DFT results

SrRh2Zn3 (space group Cmcm, No. 63) by r²SCAN -> interband contribution to ε_2 at 0.5 eV 67, interband contribution to ε_2 at 0.75 eV 50, interband contribution to ε_2 at 1 eV 29, interband contribution to ε_2 at 1.25 eV 25, interband contribution to ε_2 at 1.5 eV 20, interband contribution to ε_2 at 2 eV 14
Ni4Ge3Si (space group P21/m, No. 11) by r²SCAN -> interband contribution to ε_2 at 3 eV 14, interband contribution to ε_2 at 5 eV 13
Sr3Pd6In2 (space group Im-3m) by r²SCAN -> interband contribution to ε_2 at 0.5 eV 86, interband contribution to ε_2 at 0.75 eV 35, interband contribution to ε_2 at 1 eV 24, interband contribution to ε_2 at 1.25 eV 24, interband contribution to ε_2 at 1.5 eV 18, interband contribution to ε_2 at 2 eV 12
Mg3RhIn2 (space group Cmmm, No. 65) by r²SCAN -> interband contribution to ε_2 at 3 eV 11, interband contribution to ε_2 at 5 eV 3.5
Mg5Sn2 (space group Ibam, No. 72) by r²SCAN -> interband contribution to ε_2 at 3 eV 16, interband contribution to ε_2 at 5 eV 2.4
Sc2ZrRu5Si2 (space group P4/mbm, No. 127) by r²SCAN -> interband contribution to ε_2 at 0.5 eV 34, interband contribution to ε_2 at 0.75 eV 24, interband contribution to ε_2 at 1 eV 17, interband contribution to ε_2 at 1.25 eV 13, interband contribution to ε_2 at 1.5 eV 13, interband contribution to ε_2 at 2 eV 18
LaPtAl (space group Pnma) by r²SCAN -> interband contribution to ε_2 at 3 eV 11, interband contribution to ε_2 at 5 eV 8.4
TiCoRhGa (space group F-43m) by r²SCAN -> interband contribution to ε_2 at 3 eV 27, interband contribution to ε_2 at 5 eV 9.8
YPd2Au6 (space group C2/m, No. 12) by r²SCAN -> interband contribution to ε_2 at 0.5 eV 65, interband contribution to ε_2 at 0.75 eV 42, interband contribution to ε_2 at 1 eV 35, interband contribution to ε_2 at 1.25 eV 26, interband contribution to ε_2 at 1.5 eV 20, interband contribution to ε_2 at 2 eV 15
CeEuCo4Si4 (space group P4/mmm, No. 123) by r²SCAN -> interband contribution to ε_2 at 3 eV 8.7, interband contribution to ε_2 at 5 eV 7.9
NdOsSi3 (space group I4mm, No. 107) by r²SCAN -> interband contribution to ε_2 at 0.5 eV 9.0, interband contribution to ε_2 at 0.75 eV 13, interband contribution to ε_2 at 1 eV 31, interband contribution to ε_2 at 1.25 eV 30, interband contribution to ε_2 at 1.5 eV 25, interband contribution to ε_2 at 2 eV 24
Mg2AuGa2 (space group C2/m) by r²SCAN -> interband contribution to ε_2 at 3 eV 14, interband contribution to ε_2 at 5 eV 3.2
Sc4CSe2S (space group P2/m) by r²SCAN -> interband contribution to ε_2 at 3 eV 6.2, interband contribution to ε_2 at 5 eV 10
CaLaAuSn (space group F-43m, No. 216) by r²SCAN -> interband contribution to ε_2 at 0.5 eV 130, interband contribution to ε_2 at 0.75 eV 40, interband contribution to ε_2 at 1 eV 30, interband contribution to ε_2 at 1.25 eV 33, interband contribution to ε_2 at 1.5 eV 20, interband contribution to ε_2 at 2 eV 19
Ti4Nb3In (space group P4/mmm) by r²SCAN -> interband contribution to ε_2 at 3 eV 17, interband contribution to ε_2 at 5 eV 9.7
Ba2Au7Sb (space group P-4m2, No. 115) by r²SCAN -> interband contribution to ε_2 at 0.5 eV 21, interband contribution to ε_2 at 0.75 eV 58, interband contribution to ε_2 at 1 eV 35, interband contribution to ε_2 at 1.25 eV 22, interband contribution to ε_2 at 1.5 eV 19, interband contribution to ε_2 at 2 eV 16